DFT results

## Co (P63/mmc), step along [0001] on the (10-10) surface, unreconstructed, terrace ending in a close pair of planes, one layer high, from the vicinal (2-1-10) surface with terraces 3.7 Å wide, lowest-energy edge termination in PBEsol, whose least coordinated atom is Co with 7 neighbours
r²SCAN+rVV10 on rescaled PBEsol geometries results
remark: such dipoles came out smaller than the few measured ones
step dipole moment per period (positive if it lowers the work function): 0.103 D